Calculated properties

wet-etch reaction in which aqueous HF2⁻ breaks the Ge-Ge bond of germanium modeled as a Ge(GeH3)F2-GeH3 cluster, 1 M etchant, 3 more waters treated explicitly, associative channel; ωB97M-V/SMD//B3LYP-D4 (remark: this method missed its lab check; no saddle was found, so a constrained structure stands in for it); free energy of TS1 (Ge–F formation with H transfer) relative to the isolated reactants at 25 °C 36.9 kJ/mol
SiO* → O* + Si* on Ni/Si-terminated NiSi(111); harmonic transition-state theory on optB88-vdW//rev-vdW-DF2 (remark: the same calculation in rev-vdW-DF2 missed its lab check on barriers); log10 of the forward rate constant in s⁻¹ at 200 °C 3.3; log10 of the forward rate constant in s⁻¹ at 300 °C 5.1; log10 of the forward rate constant in s⁻¹ at 400 °C 6.3; log10 of the reverse reaction rate per site in s⁻¹ at unit coverages and 300 °C 2.9; log10 of the reaction probability per gas-surface collision at 300 °C 0.0
CHCHC(C(C)(CH))CHCHC adsorbed on Ru(10-11); rev-vdW-DF2 (remark: this method missed its lab check); formation energy referenced to gas-phase CH4 and H2 7.62 eV
WOBr3 on W(110); r2SCAN+rVV10//rev-vdW-DF2 (remark: the same calculation in rev-vdW-DF2 missed its lab check on binding energies; a bond is so stretched that an adsorbate may be little more than its pieces; some starts fell apart, so it may be short-lived); G_ads (harmonic), 10 Pa, 200 °C -4.23 eV; G_ads (harmonic), 10 Pa, 300 °C -3.92 eV; G_ads (harmonic), 10 Pa, 400 °C -3.61 eV
an isolated pair of neutral B and Pt atoms, lowest electronic state found, head-on collision, by centre-of-mass energy; scalar-relativistic r2SCAN (remark: not checked against measurements; lacks spin-orbit coupling, which matters here); r_min at 1 eV 1.316 angstrom; r_min at 3 eV 1.276 angstrom; r_min at 10 eV 1.179 angstrom; r_min at 30 eV 1.031 angstrom; r_min at 100 eV 0.827 angstrom
molybdenum disilicide (MoSi2) (space group I4/mmm), freestanding 0.59-nm-thick (101)-oriented thin film, 6 atomic layers thick, terminated on each side by Si 0.99 Å above the next Mo plane before relaxation, ordered top-side Cl adsorption at 7.4×10¹⁴ atoms/cm², [010] transport at 300 K; PBEsol on rescaled r2SCAN geometries (remark: not checked against measurements; the adsorbed atoms are so close that they probably repel and overlap); ballistic conductance normalised to width 2.98 G₀/nm; Sharvin conductance per unit area 0.391 ×10¹⁵ S/m²; (G_bal/A)/(G_bal/A)_bulk 3.32; bulk-normalized conductivity (CRTA, same τ as bulk) 2.43; ballistic conductance normalised by that of the bare film for the same transport direction 0.581
bare (110)-oriented molybdenum surface, C atom (in C6H5CoO; bonded to O and Co, and to 3 Mo of the surface) of the adsorbed product of the step CoCp(CO)2 → Co(C5H5)(CO)* + CO*, at a coverage of 0.89/nm²; PBEsol ΔSCF on r2SCAN+rVV10 geometries (remark: its lab check passed, but had no case like this; the product may have lower forms); C 1s core-level binding energy (CLBE, Fermi-level reference, aligned to one measured peak) 284.69 eV
aqueous conversion of [In(NH3)3(H2O)3]³⁺ (octahedral, singlet) to [In(NH3)3(H2O)4]³⁺ (pentagonal bipyramidal, singlet), liquid water as the balancing species; LC-ωPBE-D3(BJ)/SMD//B3LYP-D4 with no outer waters (remark: not checked against measurements); standard free energy change ΔG° at 25 °C 27.9 kJ/mol